DFT results

Calculations on SnHfN$_{2}$ (P4/nmm) with HSE06 yield an enthalpy of formation of -0.69 eV/atom.
With r2SCAN, we obtain for Tc$_{4}$YLaSi$_{4}$ (P4/mmm) an enthalpy of formation of -0.64 eV/atom.
Calculations on NaSbS2 (R-3m) with r2SCAN yield an enthalpy of formation of -0.74 eV/atom.
With PBE+D3, we obtain for Sb$_{2}$Br$_{3}$Cl$_{3}$ (R3) an enthalpy of formation of -0.76 eV/atom.
Calculations on ScOF (scandium oxyfluoride) (Pca2$_{1}$) with r2SCAN yield an enthalpy of formation of -4.06 eV/atom.
Calculations on VCs$_{2}$OCl$_{5}$ (I4mm) with r2SCAN yield an enthalpy of formation of -1.97 eV/atom.
Calculations on MoO$_{3}$ (molybdenum(VI) oxide) (P2$_{1}$) with HSE06+D3 yield an enthalpy of formation of -1.83 eV/atom. As measured, MoO3 (Pnma) has a formation enthalpy of -176.5 kcal/mol (291 K).
With PBEsol, we obtain for YCa$_{3}$S$_{4}$ (I4/mmm) an enthalpy of formation of -2.19 eV/atom.
Calculations on Cu$_{2}$Sr$_{2}$Li$_{3}$N$_{3}$ (Cmmm) with r2SCAN yield an enthalpy of formation of -0.49 eV/atom.
Calculations on KC$_{8}$ (potassium graphite) (P6/mmm) with PBEsol yield an enthalpy of formation of -0.05 eV/atom. As measured, KC8 (Fddd) has a formation enthalpy of -32.5 kJ/mol (from graphite and excess metal).
Calculations on Sn$_{2}$NaRbO$_{3}$ (R32) with HSE06 yield an enthalpy of formation of -1.41 eV/atom.
Calculations on WTiB$_{4}$ (P6/mmm) with r2SCAN yield an enthalpy of formation of -0.62 eV/atom.